Crystal & System & Method & Remark & Result \\
\hline
α-Ga2O3 (R-3c) with Nb on 6.25% of the Ga sites (2.6×10²¹ cm⁻³) & periodic array of neutral dopants, at the undoped r2SCAN lattice, no spin-orbit coupling & HSE06 on r2SCAN geometries & not checked against measurements & share of the conduction band edge on Nb 0.7 %; spin splitting of the conduction band edge (minority minus majority) 0.037 eV \\
In-Ga-Zn oxide (amorphous, 3:2:1 metal atomic ratio) & O atom (bonded to 3 In and 1 Ga; 3.07 Å from the defect) at an O vacancy holding one H (charge -1; as H on metal; the missing O was bonded to 3 In; nearest metals In at 1.9 Å, In at 2.0 Å, In at 2.4 Å, In at 3.0 Å and Ga at 3.5 Å) & DFT-r2SCAN & not checked against measurements; a learned potential made the glass; metals trap two of the electrons, and in HSE06 such forms are almost never as stable as charge +1; without the cell's charged background, about 0.2 eV higher per unit of positive charge; with the core hole its sign may differ & initial-state O 1s binding-energy shift (relative to its element's mean in the defect-free film) -0.12 eV; initial-state O 1s binding-energy shift (relative to the same atom without the defect) -0.12 eV \\
adsorbed CH3CH(CH3)NCHCH3 → adsorbed CH3CH(CH3)NCCH3 + adsorbed H on η2-CuAl(001) with Al/Cu termination, lattice axes labelled so that b < c < a & - & r2SCAN+rVV10//rev-vdW-DF2 & the same calculation in rev-vdW-DF2 missed its lab check & activation barrier from the adsorbed reactant 0.41 eV; energy of the transition state relative to the gas-phase reactant -1.32 eV \\
Al2SiO5 with an amorphous structure & reaction Al-O + NH3 → Al-NH2 + H-O of one molecule with one Al-O bond, attack on the Al of an AlO4 unit at one 1.7 Å bond chosen for a low saddle point, leaving O shared by 2 Al with a bridging angle of 126° & rev-vdW-DF2 on r2SCAN+rVV10 geometries & barely checked against measurements; a learned potential made the glass; other bonds change too; probably about 0.2 eV too low, to judge by coupled cluster on molecules; the search is unsure in glasses with a metal; the attacked bond doesn't fully break & transition-state energy (relative to the free gas and the empty glass) 0.02 eV \\
AlN (wurtzite), Si content 6.25% of cation sites, compensating cation vacancies 2.08% of cation sites & (0001) film, ε_xx = ε_yy = -2%, single SQS cell (Al44Si3N48), lowest unconstrained switching pathway found, 48 f.u. switched & r2SCAN+rVV10 & not checked against measurements & switching barrier 79.3 meV per formula unit \\
elementary step CoH* → Co* + H* on Co/Si-terminated CoSi2(110) & - & rev-vdW-DF2 & - & Co-H distance in the transition state (breaking bond) 2.64 Å; magnitude of the transition state's imaginary frequency (rigid slab) 144 cm-1; net Bader charge on the adsorbate in the transition state -0.48 e; zero-point correction to the forward barrier -0.04 eV \\
HCHO(ads) on Rh(111) with an initial acetylacetonate coverage of 1.9 per nm² & 1.57 nm² cell, acac: acetylacetonate & r2SCAN+rVV10//rev-vdW-DF2 & the same calculation in rev-vdW-DF2 missed its lab check on clean surfaces; the slab's lower magnetic state isn't used; the clean surface's cell may differ in width & change in adsorption energy from the clean surface (positive if weaker) 0.03 eV \\
amorphous In-Zn-O with In:Zn = 1:2 & O atom (bonded to 1 In and 2 Zn; 3.87 Å from the defect) at interstitial H (charge +1; as a hydroxyl; nearest metals Zn at 2.4 Å, Zn at 2.5 Å, In at 2.7 Å, In at 2.7 Å and Zn at 3.0 Å) & HSE06 on r2SCAN geometries & such values missed their lab check; a learned potential made the glass & quadrupole coupling C_Q of ¹⁷O 4.26 MHz \\